Formula	Case	Functional	Remark	Result
decomposition of surface-bound NH3 to surface-bound NH2 and H on Rh(211) with 2.8 coadsorbed CH2CHCH2 per nm²	lateral cell area: 1.07 nm²	rev-vdW-DF2	this method missed its lab check on clean surfaces' barriers	intrinsic activation energy of the surface step, from the adsorbed reactant 1.26 eV; reverse reaction barrier with respect to separately adsorbed products 1.33 eV; transition-state energy referenced to the vapour-phase reactant 0.38 eV; TS energy shift, covered minus clean surface, gas-referenced 0.72 eV
reaction AlH(Me-amd)* → Al(Me-amd)* + H* on Al/Ru-terminated RuAl(110)	Me-amd: N,N'-dimethylacetamidinate	r²SCAN+rVV10//rev-vdW-DF2	the same calculation in rev-vdW-DF2 missed its lab check; the slab's lower magnetic state isn't used; the top lies below the separated reactants or products	intrinsic activation energy of the surface step, from the adsorbed reactant 0.10 eV
reaction Ru(CH2CHCHCH2)(PhEt)* → Ru(CH2CHCHCH2)* + PhEt* on Ru(10-15) precovered with 11.8 H per nm²	1.69 nm² cell, PhEt: ethylbenzene	r²SCAN+rVV10//rev-vdW-DF2	the same calculation in rev-vdW-DF2 missed its lab check on clean surfaces' barriers; an adsorbate's ring lies on the surface, and has nearly left its metal	intrinsic activation energy of the surface step, from the adsorbed reactant 0.20 eV
reaction Ti(N(CH3)2)2Cl2* → Ti(N(CH3)2)Cl2* + N(CH3)2* on Si/Ti-terminated C54-TiSi2(131) (axes a < b < c)	-	optB88-vdW//rev-vdW-DF2	the same calculation in rev-vdW-DF2 missed its lab check; it probably has a faster way to split	intrinsic activation energy of the surface step, from the adsorbed reactant 0.45 eV; transition-state energy referenced to the vapour-phase reactant -2.88 eV